DFT results

[DFT (PBEsol)] YBiO3 (R-3, #148), (0001) surface plane, t_film = 4.9 Å: E_vac − E_CBM = 1.19 eV
[SCAN+rVV10] cesium strontium bromide (R3c, #161), (11-20) surface plane, t_film = 16.7 Å: E_vac − E_CBM = 2.09 eV